At the HSE06+D3 level, a free-standing 2D crystal of SnTeS4 (space group P2/m) (2 layers) shows an electron affinity of 4.90 eV.
According to PBEsol, the (110) surface of SrO2 (space group Immm) (9.1 Å film) has an electron affinity of 1.58 eV.
At the OFR2 level, Ca2MgPAs (100) (space group Cmc21) (8.4 Å film) shows an electron affinity of 2.98 eV.
At the r2SCAN level, fergusonite lanthanum niobate (110) (9.8 Å film) shows an electron affinity of 1.03 eV.
According to r2SCAN+D3(BJ)-ATM+SOC, Ba2AuCuAs2 (11-20) (space group P-6m2) (11.0 Å film) has an electron affinity of 3.09 eV.
According to HSE12, TlZnCl3 (001) (space group C2/m) (4.9 Å film) has an electron affinity of 2.32 eV.
At the r2SCAN+SOC level, the (100) surface of HgTlCl (space group P4/nmm) (8.7 Å film) shows an electron affinity of 3.77 eV.
According to AM05, the (001) facet of CsGaBr4 (cesium tetrabromogallate) (space group Pnma) (10.0 Å film) has an electron affinity of 3.38 eV.
According to HSE06, an As_{O} center (1-fold site) in a sheet of ZrW2O8 (zirconium tungstate) (1 in 24) (remark: doubtful) has an electron affinity of 5.77 eV.
According to r2SCAN, the (010) surface of SrMgH4 (space group Cmc21) (19.9 Å film) has an electron affinity of 1.80 eV.
According to HSEsol, YScN2 (110) (space group I41/amd) (13.3 Å film) has an electron affinity of 2.20 eV.
At the PBEsol level, the (010) surface of Ag2HgSiS3Te (space group Cm) (7.9 Å film) shows an electron affinity of 4.31 eV.